Calculations on an In atom (bonded to 4 O at 2.02 to 2.18 Å) in amorphous form of InGaZnO4 (melt-quench model no. 4, without defects) with r2SCAN (remark: such values missed their lab check, which had only other elements; a learned potential made the glass) yield a C_Q (e²qQ/h) of ¹¹⁵In of -147 MHz and a quadrupolar asymmetry of 0.52.